| Crystal | Space group | System | Theory | Result |
|---|---|---|---|---|
| Hf4PtPd | P4/mmm | - | r2SCAN | a-axis length 3.289 Å; lattice parameter c 10.69 Å; density 14.59 g/cc; average nearest-neighbor distance ⟨d_NN⟩ 2.871 Å |
| LaO3Y | P3m1 | biaxial ε_∥ = -2.25%, (0001) plane | r2SCAN | a-axis length 3.715 Å; lattice parameter c 6.146 Å; density 6.234 g/cc; average nearest-neighbor distance ⟨d_NN⟩ 2.315 Å; minimum first-shell distance around O 2.200 Å; longest center-to-vertex distance in the O coordination polyhedron 3.152 Å |
| CNNb2Ta2 | P3m1 | biaxial ε_∥ = -1%, (11-20) plane | r2SCAN | a-axis length 3.099 Å; lattice parameter c 9.695 Å; density 11.71 g/cc; average nearest-neighbor distance ⟨d_NN⟩ 2.161 Å; minimum first-shell distance around C 2.166 Å; longest center-to-vertex distance in the C coordination polyhedron 2.196 Å |
| AlAsGa4P4 | Imm2 | - | r2SCAN | a-axis length 3.890 Å; cell length b 3.890 Å; lattice parameter c 27.48 Å; density 4.031 g/cc; average nearest-neighbor distance ⟨d_NN⟩ 2.375 Å; minimum first-shell distance around Ga 2.368 Å |